DFT results

With r²SCAN, we obtain for Ta2NbWMo2 in Cmm2 (+0.5% biaxial strain parallel to (100)) a density of states within about 0.2 eV of the Fermi energy of 0.687 states/eV per atom, a strain energy of 1.102 meV per atom and a direction-averaged in-plane stress σ_ip (positive for tension) of 2.011 GPa.

Calculations on CaPbNb2O6 in P4mm with SevenNet-l3i5 (machine-learned potential) yield an E_f of -2.3 eV per atom.

Calculations on HfSi5N8 in I-4 with revPBE (remark: doubtful: it includes the strain energy of another functional's geometry) yield an E_f of -0.7 eV per atom.

With PBE+U, we obtain for Pt3NiO4 in R-3 a unit-cell edge length a of 8.072 Å and a c-axis lattice parameter of 10.05 Å.

Calculations on Sn3SiC4 in P-43m with HSE06@PBE yield a theoretical energy gap of 2.4 eV.

Calculations on Bi in P63/mmc with PBE+D3(BJ) yield a density of states within about 0.2 eV of the Fermi energy of 0.616 states/eV per atom, an average v_F of 11.53 10⁵ m/s and a total energy with respect to the R-3m structure of 76.00 meV per atom.

With GGA-PBE, we obtain for Mn4Hf2Si5 in Ibam an E_f of -0.6 eV per atom.

With GGA-PBEsol, we obtain for GaAl5Sb3As3 in Pm (+0.5% [001] uniaxial strain) a maximum distance from Ga to its first-shell neighbors of 2.621 Å and a mean transverse normal strain of -0.108 %.